hybrid DFT (HSE06) gives a (111) slab of cubic dibarium silicide (No. 225) (film thickness 13.9 Å) a computed direct band gap of 0.700 eV.
When SiO2 (amorphous) is measured, the mean surface energy is 0.259 J/m² (296 K, surface in air, HF solution calorimetry). PBE+rVV10L predicts that the (001) surface of α-cristobalite SiO2 (P43212) (5.3 Å film) (remark: doubtful: it includes the strain energy of another functional's geometry) has a surface energy per unit area of 2.1 J/m².
DFT-PBEsol gives a (110) slab of cubic metallic lithium (No. 225) (film thickness 10.7 Å) a density of states within about 0.2 eV of the Fermi energy of 0.529 states/eV per atom.
r2SCAN+D3(BJ) predicts that a P dopant on a S site in hexagonal ordered InSe₀.₅S₀.₅ (No. 186) (1/8 substitution) has a total magnetization of the cell of 1 μB and a maximum atom-resolved spin moment of 0.233 μB.